rigid-ion Morse (force field) run on monoclinic Ca₂Zr₃O₈ in C2/m (remark: without LO-TO splitting) finished: maximum zone-center phonon frequency (no LO-TO splitting) = 782 cm⁻¹
AM05 run on trigonal Cs₂NaMnH₆ in P-3m1, neutral vacancy on the Cs sublattice, 30 atoms per supercell finished: total spin magnetic moment of the cell = 7 μ_B, maximum local spin moment = 2.256 μ_B